Simulation summary

ωB97X-D3(BJ) predicts that gaseous MnH(CO)3 (name: tricarbonylhydridomanganese) (remark: a ground state's spin is unsure) has a distance between Mn and H of 1.604 Å, a shortest centre–ligand Mn–C bond distance of 1.857 Å, a longest centre–ligand distance r_max(Mn–C) of 1.947 Å, a smallest C–Mn–C bond angle of 98 degrees, a largest C–Mn–C bond angle of 162 degrees and a smallest angle between Mn–C and Mn–H bonds at the same Mn atom of 81 degrees.